With HSE06 hybrid DFT, we obtain for C7H13NO8 (space group P2_1) a calculated band gap of 6.2 eV.
With HSE06 hybrid DFT, we obtain for BaZnCr2O8 (space group R-3) a calculated band gap of 4.1 eV.